DFT results

We ran rev-vdW-DF2 on the band of the umbrella of SiH3 bonded to Ge (2 modes per cell) at the reacting site after the step Si2H6(g) → SiH3* + SiH3* (at the two atoms of one dimer (bare Ge and bare Ge)) on otherwise H-passivated Si(001)-(2×1) surface (in-plane cell area of 2.4 nm²) (remark: not checked against measurements; the product may have lower forms) and found that its I_IR per cell (E ⊥ surface) is 220 km/mol. When an ordered alloy with Sc substituting for 1 of 8 Al atoms in AlN (aluminum nitride) (space group P63mc, #186) (wurtzite-type, uncharged Al7ScN8 cell in space group P3m1, [0001] tensile loading with all other stresses relaxed to zero) is calculated with r2SCAN, the lateral strain ε_lat normal to the plane containing the load axis and [2-1-10] at 1% longitudinal tensile strain is -0.2 %, the lateral strain ε_lat normal to the plane containing the load axis and [2-1-10] at 2.5% longitudinal tensile strain is -0.5 %, the lateral strain ε_lat normal to the plane containing the load axis and [2-1-10] at 5% longitudinal tensile strain is -1.0 %, the lateral strain ε_lat normal to the plane containing the load axis and [2-1-10] at 7.5% longitudinal tensile strain is -1.4 %, the lateral strain ε_lat normal to the plane containing the load axis and [2-1-10] at 10% longitudinal tensile strain is -1.6 % and the lateral strain ε_lat normal to the plane containing the load axis and [2-1-10] at 12.5% longitudinal tensile strain is -1.8 %.